Simulation summary

r2SCAN+U gives Ba3Fe3NbSi2O14 [P321] (at 300 K) a heat-carrier mean free path (median) of 24 nm, a κ-weighted median phonon speed of 2.5 km s⁻¹ and a median heat-carrier lifetime of 7.7 ps.